## hexagonal NaSe (disodium diselenide) [P63/mmc, hexagonal]
r2SCAN results
ρ_calc: 3.35 g cm⁻³
formation energy ΔEcp relative to the most competing phases: -21 meV atom⁻¹
cohesion energy: 2.80 eV/atom
observed: density 3.35 g/cm³ (Li2O2 type)

## monoclinic Fe2CuKO4 [P21, monoclinic]
r2SCAN results
ΔEf: -1.47 eV/atom

## tetragonal KN2 [I4/mmm, tetragonal]
r2SCAN results
V/N: 18.5 Å3/atom

## hexagonal CrBe2F7 [P63/mmc, hexagonal]
r2SCAN+U results
maximum magnetic moment on an individual atom: 2.40 μ_B
magnetisation μ0M: 0.00 T
ferromagnetic stabilization energy relative to the lowest competing magnetic order: -1 meV per magnetic atom